Computed values

At the HSE06 level, Ce2Rh (#166) shows a computed band gap Eg of 0.00 eV.
At the PBEsol level, NaHO (#36) shows a static dielectric constant ε0 of 7.5.
According to r2SCAN, ordered In0.2Ga0.8As (#119) (remark: without LO-TO splitting) has a maximum zone-center phonon frequency (no LO-TO splitting) of 274 1/cm.
According to r2SCAN+D3(BJ), ordered Hf0.25Zr0.75Br2 (#160) (remark: without LO-TO splitting) has a maximum zone-center phonon frequency (no LO-TO splitting) of 267 1/cm.
According to HISS, Sr2Cu (#58) has a Debye temperature from elastic wave velocities of 164.4 K.
At the PBEsol level, Mo2IrNi (#47) (remark: without LO-TO splitting) shows a maximum zone-center phonon frequency (no LO-TO splitting) of 254 1/cm.
According to PBEsol, SrNiF6 (#166) (-1.5% (11-20) biaxial strain) has a frequency of the lowest Γ-point optical mode (negative values denote imaginary frequencies) of -45.77 1/cm, an average high-frequency dielectric constant of 3.388 and a directionally averaged long-wavelength refractive index of 1.841.
At the HSE06 level, YZnNiGe2 (#119) shows an average DOS within approximately ±0.2 eV of the Fermi level of 0.176 states/eV per atom.
At the r2SCAN level, Hf2AlGe2 (#12) shows an average DOS within approximately ±0.4 eV of the Fermi level of 0.368 states/eV per atom and a Γ-point frequency of the computational cell's topmost phonon branch of 376.6 1/cm.
At the LDA level, ZrVO4 (#7) shows a total magnetic moment per atom of 0.17 μB/atom.
According to r2SCAN, FrAgCu2Se2 (#12) (+2% (010) biaxial strain) has a frequency of the lowest Γ-point optical mode (negative values denote imaginary frequencies) of 36.34 1/cm, an average high-frequency dielectric constant of 4.650 and a directionally averaged long-wavelength refractive index of 2.156.
At the HLE17 level, Sn3PbO6 (#146) shows an effective mass of electrons of 3.36 mₑ.
According to evGW0@PBEsol, SrPbN2 (I-42d) has a computed minimum direct energy gap of 0.933 eV.
At the AM05 level, Zr4C2AsSe (#187) shows an average DOS within approximately ±0.2 eV of the Fermi level of 0.388 states/eV per atom.
According to TASK, AlAsO4 (Cmmm) has an effective mass of electrons of 0.36 mₑ.
At the PBEsol level, Ti3Mo2 (R-3m) (+1% biaxial strain in the (0001) plane) shows an average DOS within approximately ±0.2 eV of the Fermi level of 1.270 states/eV per atom, an energy difference ΔE with respect to the unstrained lattice of 2.776 meV per atom and an average in-plane stress (tensile positive) of 2.880 GPa.
At the HSE06 level, AlBNP (#25) (-1.2% uniaxial deformation along [001]) shows an average DOS within approximately ±0.2 eV of the Fermi level of 0.139 states/eV per atom.
At the MACE-MPA-0 (machine-learned potential) level, CuHg2ScTe4 (#8) shows a B0 of 35 GPa.
At the PBEsol level, Sr3CaPt6Cu2 (#160) shows an E_f of -0.71 eV per atom.
At the PBEsol level, TaVGa2 (#38) (+0.8% (001) biaxial strain) (remark: without LO-TO splitting) shows a maximum zone-center phonon frequency (no LO-TO splitting) of 307 1/cm.
According to PBEsol, LaSc4 (#139) has a mass per unit volume of 4.123 g/cm3, a mean distance to the closest neighbouring atom of 3.233 Å, a lattice parameter along the a axis of 3.307 Å, a c of 23.47 Å and an average distance from the La site to its 12 nearest neighbors of 3.413 Å.
According to HSE06, stannite Cu2HgSnS4 (-2.4% uniaxial deformation along [100]) has a volume of 21.5 Å³ per atom.
At the PBEsol level, PbHgS2 (P3m1) (remark: without LO-TO splitting) shows a maximum zone-center phonon frequency (no LO-TO splitting) of 271 1/cm.
At the Stillinger-Weber (force field) level, Cd3Zn3S2Te4 (#8) (+1% (001) biaxial strain) shows a volume of 28.2 Å³ per atom.
At the WC level, TiTa2Si2 (#127) (remark: doubtful: it includes the strain energy of another functional's geometry) shows an E_f of -0.71 eV per atom.
At the LDA level, Nb2O2IBr3 (#1) (remark: doubtful) shows a volume of 22.0 Å³ per atom.
At the rVV10 level, InGa3Te3S (#156) shows a volume of 30.7 Å³ per atom.
According to HSE06+D3(BJ), AgC2Se2O6F6 (#2) has a computed band gap Eg of 0.00 eV.
According to LDA, Te (P3221) has a volume of 32.1 Å³ per atom.
At the r2SCAN level, MgZn4SSe4 (#119) (+1% uniaxial deformation along [001]) (remark: without LO-TO splitting) shows a maximum zone-center phonon frequency (no LO-TO splitting) of 348 1/cm.
According to r2SCAN, MgZnSi2As4 (#82) has a harmonic average of the effective mass of holes over crystal directions of 0.226 mₑ.
At the HSE06+BSE level, ordered Mg0.75Zn0.25O (#47) (-3% uniaxial deformation along [010], cell otherwise fixed) shows an index of refraction n at a wavelength of 589 nm accounting for electron-hole attraction of 1.893.